DFT results

Calculations on tricarbonyl(trimethylenemethane)ruthenium adsorbed on a full inhibitor layer of (dimethylamino)trimethylsilane (bound by SiMe3(NMe2) + H* → SiC3H9* + C2H7N; 3.4 per nm²), less one molecule per cell, on amorphous TiO2 with 4.1 OH/nm² (1.46 nm² supercell) with transition-state theory on ωB97M-V//r2SCAN+rVV10 (remark: not checked against measurements; one patch of a glass that a learned potential made; with estimated vibrations) yield an Arrhenius Ea for molecular desorption at 250 °C of 0.54 eV, a log10(k_des/s⁻¹) for molecular desorption at 150 °C of 11.0 and a log10(k_des/s⁻¹) for molecular desorption at 250 °C of 12.3.
With transition-state theory on r2SCAN+rVV10, we obtain for MoOCl4 adsorbed on a full inhibitor layer of acetic acid (bound by AcOH + OH* → C2H3O2* + H2O; 3.4 per nm²), less one molecule per cell, on amorphous SiO2 with 4.1 OH/nm² (1.45 nm² supercell) (remark: not checked against measurements; one patch of a glass that a learned potential made; the slab has a lower form; with estimated vibrations) an Arrhenius Ea for molecular desorption at 400 °C of 0.97 eV, a log10(A_des / s⁻¹) for molecular desorption at 400 °C of 17.5, a log10(k_des/s⁻¹) for molecular desorption at 250 °C of 8.1, a log10(k_des/s⁻¹) for molecular desorption at 400 °C of 10.2 and a log10(k_des/s⁻¹) for molecular desorption at 550 °C of 11.5.
Calculations on bis(ethylcyclopentadienyl)ruthenium adsorbed on a full inhibitor layer of acetylacetone (enol) (bound by Hacac + OH* → C5H7O2* + H2O; 3.6 per nm²), less one molecule per cell, on amorphous Al2O3 with 7.2 OH/nm² (1.11 nm² supercell) with transition-state theory on optB88-vdW//r2SCAN+rVV10 (remark: not checked against measurements; one patch of a glass that a learned potential made; the slab has a lower form; with estimated vibrations) yield an Arrhenius Ea for molecular desorption at 250 °C of 0.83 eV, a log10(k_des/s⁻¹) for molecular desorption at 150 °C of 8.3, a log10(k_des/s⁻¹) for molecular desorption at 250 °C of 10.2 and a log10(k_des/s⁻¹) for molecular desorption at 350 °C of 11.5.
Calculations on GeH4 adsorbed on Cl-covered Si0.5Ge0.5(100)-(2×1) in which both atoms of every dimer carry one Cl each (1.22 nm² supercell) with transition-state theory on optB88-vdW//r2SCAN+rVV10 (remark: not checked against measurements; one random arrangement of the alloy) yield an Arrhenius Ea for molecular desorption at 250 °C of 0.08 eV, a log10(k_des/s⁻¹) for molecular desorption at 150 °C of 12.3, a log10(k_des/s⁻¹) for molecular desorption at 250 °C of 12.5, a log10(k_des/s⁻¹) for molecular desorption at 350 °C of 12.6 and a log10(k_des/s⁻¹) for molecular desorption at 450 °C of 12.6.
With transition-state theory on r2SCAN+rVV10, we obtain for tetrakis(dimethylamido)hafnium adsorbed on a full inhibitor layer of methanesulfonic acid (bound by MeSO3H + OH* → CH3SO3* + H2O; 4.2 per nm²), less one molecule per cell, on amorphous HfO2 with 6.7 OH/nm² (1.19 nm² supercell) (remark: not checked against measurements; one patch of a glass that a learned potential made; the reference layer relaxed to a lower form; with estimated vibrations) an Arrhenius Ea for molecular desorption at 250 °C of 0.79 eV, a log10(A_des / s⁻¹) for molecular desorption at 250 °C of 19.1, a log10(k_des/s⁻¹) for molecular desorption at 150 °C of 9.7, a log10(k_des/s⁻¹) for molecular desorption at 250 °C of 11.5 and a log10(k_des/s⁻¹) for molecular desorption at 350 °C of 12.7.
Calculations on dicarbonyl(methylcyclopentadienyl)(nitrosyl)molybdenum adsorbed on Pt(111) (clean surface) (1.07 nm² supercell) with transition-state theory on rev-vdW-DF2//r2SCAN+rVV10 (remark: this method missed its lab check on desorption; its electronic state is in doubt) yield an Arrhenius Ea for molecular desorption at 250 °C of 2.64 eV, a log10(k_des/s⁻¹) for molecular desorption at 150 °C of -12.2, a log10(k_des/s⁻¹) for molecular desorption at 250 °C of -6.2, a log10(k_des/s⁻¹) for molecular desorption at 350 °C of -2.2 and a log10(k_des/s⁻¹) for molecular desorption at 450 °C of 0.8.
Calculations on tetrakis(ethylmethylamido)hafnium adsorbed on a full inhibitor layer of butanal (bound by butanal → C4H7O* + ½ H2; 4.0 per nm²), less one molecule per cell, on W(110) (clean surface) (1.48 nm² supercell) with transition-state theory on optB88-vdW//r2SCAN+rVV10 (remark: not checked against measurements; with estimated vibrations) yield an Arrhenius Ea for molecular desorption at 250 °C of 1.24 eV, a log10(k_des/s⁻¹) for molecular desorption at 150 °C of 5.7, a log10(k_des/s⁻¹) for molecular desorption at 250 °C of 8.5 and a log10(k_des/s⁻¹) for molecular desorption at 350 °C of 10.4.
With transition-state theory on rev-vdW-DF2//r2SCAN+rVV10, we obtain for bis(cyclopentadienyl)cobalt adsorbed on amorphous Si3N4 with 4.3 NH2 and 4.3 NH per nm² (1.16 nm² cell) (remark: not checked against measurements; one patch of a glass that a learned potential made; the slab has a lower form) an Arrhenius Ea for molecular desorption at 250 °C of 0.52 eV, a log10(k_des/s⁻¹) for molecular desorption at 150 °C of 10.7, a log10(k_des/s⁻¹) for molecular desorption at 250 °C of 11.9 and a log10(k_des/s⁻¹) for molecular desorption at 350 °C of 12.7.
With transition-state theory on rev-vdW-DF2//r2SCAN+rVV10, we obtain for dicarbonyl(cyclopentadienyl)(ethyl)ruthenium adsorbed on a full inhibitor layer of aniline (bound by aniline → C6H6N* + ½ H2; 1.9 per nm²), less one molecule per cell, on bare Ru(0001) (1.57 nm² cell) (remark: not checked against measurements; with estimated vibrations) an Arrhenius Ea for molecular desorption at 250 °C of 2.74 eV, a log10(k_des/s⁻¹) for molecular desorption at 150 °C of -12.7, a log10(k_des/s⁻¹) for molecular desorption at 250 °C of -6.5 and a log10(k_des/s⁻¹) for molecular desorption at 350 °C of -2.3.
Calculations on tetrakis(dimethylamido)hafnium adsorbed on a full inhibitor layer of acetic acid (bound by AcOH + OH* → C2H3O2* + H2O; 3.4 per nm²) on a-WO3 surface (4.1 OH nm⁻²) representing the native oxide of tungsten (1.46 nm² supercell) with transition-state theory on HSE06-D3(BJ)//r2SCAN+rVV10 (remark: not checked against measurements; its electronic state is in doubt; may be too low, as electrons probably enter the slab's coarsely sampled conduction band; one patch of a glass that a learned potential made; with estimated vibrations) yield an Arrhenius Ea for molecular desorption at 250 °C of 1.00 eV, a log10(k_des/s⁻¹) for molecular desorption at 150 °C of 10.7 and a log10(k_des/s⁻¹) for molecular desorption at 250 °C of 12.9.
Calculations on MoO2Cl2 adsorbed on a full inhibitor layer of C6H6 (bound by C6H6 → C6H5* + ½ H2; 2.6 per nm²) on Mo(110) (clean surface) (1.54 nm² supercell) with transition-state theory on r2SCAN+rVV10 (remark: not checked against measurements; it binds more strongly between the inhibitors; with estimated vibrations) yield an Arrhenius Ea for molecular desorption at 400 °C of 1.52 eV, a log10(A_des / s⁻¹) for molecular desorption at 400 °C of 18.2, a log10(k_des/s⁻¹) for molecular desorption at 250 °C of 3.5, a log10(k_des/s⁻¹) for molecular desorption at 400 °C of 6.8 and a log10(k_des/s⁻¹) for molecular desorption at 550 °C of 8.9.
Calculations on Mo(C6H6)2 adsorbed on model native oxide of Cu: Cu2O(100), bridging OH coverage 5.6 per nm² (1.43 nm² supercell) with transition-state theory on HSE06-D3(BJ)//r2SCAN+rVV10 (remark: not checked against measurements; a structure isn't fully relaxed) yield an Arrhenius Ea for molecular desorption at 250 °C of 0.94 eV, a log10(k_des/s⁻¹) for molecular desorption at 150 °C of 5.3, a log10(k_des/s⁻¹) for molecular desorption at 250 °C of 7.5, a log10(k_des/s⁻¹) for molecular desorption at 350 °C of 8.9 and a log10(k_des/s⁻¹) for molecular desorption at 450 °C of 10.0.